Computed values

With HSE06, we obtain for an O vacancy holding one H (charge 0; as H on metal; the missing O was bonded to 4 In; nearest metals In at 2.1 Å, In at 2.2 Å, In at 2.6 Å, In at 2.7 Å and Ga at 3.6 Å) in amorphous InGaZnO4 of low density (5.53 g/cm³) (remark: not checked against measurements; a learned potential made the glass) an energy of charge state q minus the mean energy of states q−1 and q+1 (q is never stable when positive) of 1.04 eV.